We ran r2SCAN+rVV10 on the reaction Mo(CO)6 → Mo(CO)5* + CO* at a full inhibitor layer of N,N-dimethylaniline (bound by PhNMe2 → C8H10N* + ½ H2; 2.0 per nm²), less one molecule per cell, on bare Mo(110) (1.54 nm² cell) (remark: an unconfirmed saddle) and found that its reacting Mo-C distance at the transition state (shorter of two) is 2.15 Å and its reacting Mo-C distance at the transition state (longer of two) is 3.09 Å.
We ran r2SCAN+rVV10 on the reaction Mo(CO)6 → Mo(CO)5* + CO* at a full inhibitor layer of 1,3-dimethylimidazol-2-ylidene (bound by IMe → C5H7N2* + ½ H2; 3.4 per nm²) on clean (100) surface of TiN (slab cell with a surface area of 1.78 nm²) (remark: an unconfirmed saddle; its electronic state is in doubt) and found that its reacting Mo-C distance at the transition state is 3.07 Å, its reacting Mo-Ti distance at the transition state is 6.36 Å and its reacting C-Ti distance at the transition state is 3.39 Å.